Computed values

## wz-GaN:Zn,Sn with 4.17% Zn and 4.17% Sn as percentages of all cation sites, fully relaxed Ga44Zn2Sn2N48 supercell, one special quasi-random structure
PBEsol results
remark: not checked against measurements
static permittivity perpendicular to c (at fixed strain): 10.44
static permittivity along c (at fixed strain): 11.59

## amorphous Al2O3 with 7.2 OH/nm², reaction C4H12NOSi* + H2 → C4H13NOSi + H* at a full inhibitor layer of bis(dimethylamino)dimethylsilane (bound by SiMe2(NMe2)2 + H* → SiC4H12N* + C2H7N; 1.8 per nm²), cell footprint 1.11 nm²
HSE06-D3(BJ)//r²SCAN+rVV10 results
remark: r2SCAN+rVV10 missed its lab check on layers' densities and losses; an unconfirmed saddle; one patch of a glass that a learned potential made; the slab has a lower form
activation barrier (from the adsorbed state): 1.83 eV
transition-state energy (relative to the separated reactants): 1.74 eV

## crystalline InAs (F-43m) containing 6.25 B_In impurities per hundred In sites (1.1×10²¹ cm⁻³), neutral dopant repeated periodically, cell clamped at the dopant-free r2SCAN+rVV10 lattice, SO coupling ignored
r²SCAN results
remark: not checked against measurements; the doped cell's gap is inverted; the doped cell is a semimetal
shift of the valence band edge on doping (aligned at the host's cores): -0.011 eV
spectral weight kept by the valence band edge: 91 %
share of the valence band edge on B: 0.6 %
shift of the conduction band edge on doping (aligned at the host's cores): -0.200 eV
spectral weight kept by the conduction band edge: 94 %
share of the conduction band edge on B: 3.6 %

## methylated a-SiO2 representing SiOCH, with surface densities of 2.8 nm⁻² for Si-CH3 and 1.4 nm⁻² for OH, reaction O-[C3H9Si]* + TiBr4 → O-TiBr3* + [C3H9Si]Br at a full inhibitor layer of (dimethylamino)trimethylsilane (bound by SiMe3(NMe2) + H* → SiC3H9* + C2H7N; 0.7 per nm²), cell footprint 1.45 nm²
ωB97M-V//r²SCAN+rVV10 results
remark: not checked against measurements; one patch of a glass that a learned potential made; the slab may have a lower form
transition-state energy (relative to the separated reactants): 1.23 eV
activation barrier (from the adsorbed state): 1.80 eV
reaction energy (from the separated reactants to the adsorbed products): -0.37 eV
reaction energy (from the separated reactants to the separated products): -0.06 eV

## gaseous CuCl2, name: copper dichloride
ωB97M-V//ωB97X-D3(BJ) results
remark: not checked against measurements; the double hybrid and the other functionals disagree
vertical electron affinity: 4.14 eV
adiabatic electron affinity: 4.20 eV
anion vertical detachment energy: 4.35 eV

## Br2 on clean TiN(100), coverage 0.86 per nm², reacted: split into 2 × Br (on Ti), 1 Br-Br bond opened
vdW-DF2 results
remark: the same calculation in r2SCAN+rVV10 missed its lab check
reactive adsorption energy from the gas (negative if exothermic): -4.45 eV

## hydroxylated (111) facet of bixbyite-structured In2O3 with 3.4 bridged OH groups/nm², band of the antisymmetric Mo-O stretch of O bonded to In and Mo (2 modes per cell) at the reacting site after the step O-H* + MoO2Cl2 → O-MoO2Cl* + HCl, cell covering 1.8 square nanometres
r²SCAN+rVV10 results
remark: not checked against measurements; the product may have lower forms
infrared intensity (per cell, field normal to the surface): 5.4 km/mol

## zinc-blende Si0.5Ge0.5, N atom occupying a Si lattice site, an ordered alloy, charge 0, spin 1/2, about Td symmetry, nucleus: Ge with 4 Si at 2.40 to 2.43 Å, 4.1 Å from the atom with the most spin, mean of 12 alike
DD-PBE0 on HSE06 geometries results
net spin on the atom (in its Voronoi cell): 0.012 electrons

## Si, complex formed by H in an interstitial position and a substitutional N impurity, charge 0, C3v symmetry, local vibrational mode: the 2nd highest of 3, 2-fold degenerate
r²SCAN results
share of the mode's kinetic energy (on the defect's N): 0.77
share of the mode's kinetic energy (on a Si 1.83 Å from the defect's N, the higher in share of 2 such): 0.07
share of the mode's kinetic energy (on a Si 1.83 Å from the defect's N, the lower in share of 2 such): 0.07
share of the mode's kinetic energy (on a Si 1.84 Å from the defect's N): 0.06

## dissociation of gaseous MnBr(CO)4⁺ into Mn(CO)4 and Br⁺
ωB97M-V//ωB97X-D3(BJ) results
remark: not checked against measurements; far from the other functionals; a ground state's spin is unsure
dissociation energy at 0 K: 7.84 eV

## free-standing TiO2(110) (α-PbO2-type parent phase, Pbcn, No. 60, thickness of 3 cation layers), bare slab, Miller indices for a 4.5 × 5.5 × 4.9 Å cell
r²SCAN+rVV10 results
remark: not checked against measurements
effective coordination number in cation layer 1 (counted from the surface, mean of both faces): 5.1
effective coordination number in cation layer 2 (counted from the surface, mean of both faces): 5.8

## Co(0001) with adsorbed SiCl2CH3
r²SCAN+rVV10//rev-vdW-DF2 results
remark: the same calculation in rev-vdW-DF2 missed its lab check
formation energy (against CH4(g), SiH4(g), HCl(g) and H2(g)): -3.06 eV

## Ir in Fm-3m, (301)-oriented surface, off-cut from (100), not reconstructed
r²SCAN+rVV10 on rescaled PBEsol geometries results
remark: not checked against measurements
surface energy: 3.7 J/m2

## gas-phase reaction Ti(OtBu)4 + HF → TiF(OtBu)3 + tBuOH
r²SCAN-D4//PBE0-D3(BJ) results
remark: not checked against measurements
reaction enthalpy at 298 K: -44.5 kJ/mol

## ZrO2 (polar orthorhombic, No. 29) doped with Gd and Nb on 12.5% and 12.5% of the cation sites respectively, fully relaxed Zr24Gd4Nb4O64 supercell, one special quasi-random structure
r²SCAN results
remark: not checked against measurements
lattice constant a: 5.318 Å
lattice constant b: 5.101 Å
lattice constant c: 5.130 Å

## InGaZnO4 in P2/m, Al on Zn's site next to interstitial O, Ga and Zn ordered in rows, charge 0, spin 1/2, about C1 symmetry
PBEsol on HSE06 geometries results
remark: this charge is never the stable one
net spin on all the Al atoms: -0.01 electrons
net spin on all the Ga atoms: 0.01 electrons
net spin on all the In atoms: 0.00 electrons
net spin on all the O atoms: 0.98 electrons
net spin on all the Zn atoms: 0.02 electrons